First-principles data

- CsKRb2Mg4As4 [I4mm]: vdW-DF2 electron effective mass 0.11 electron masses
- triclinic PN2Br5 [P1, #1]: BEEF-vdW (remark: doubtful) electron effective mass 1.81 electron masses